DFT results

[r²SCAN+rVV10] iPrOH adsorbed on aminated monoclinic HfO2(001), with 3.8 bridging NH2 and 3.8 bridging OH per nm², coverage 0.95 per nm², intact (remark: the surface is metastable, as it has a lower form): shortest interfacial O-Hf bond, adsorbate O to substrate Hf = 2.38 Å, shortest hydrogen bond (O-H···O), adsorbate H to acceptor = 1.82 Å, largest-magnitude change in O-H bond length on adsorption (signed) = 0.028 Å, largest-magnitude change in C-O bond length on adsorption (signed) = 0.011 Å
[rev-vdW-DF2] SiCl2OCH3* on Si-terminated HfSi(210) (cell axes b < c < a): nearest-neighbour O_ads–Hf_surf distance = 2.26 Å, nearest-neighbour Si_ads–Hf_surf distance = 2.62 Å, nearest-neighbour Cl_ads–Hf_surf distance = 2.70 Å, C–H bond length in the adsorbate = 1.10 Å, C–O bond length in the adsorbate = 1.45 Å, O–Si bond length in the adsorbate = 1.76 Å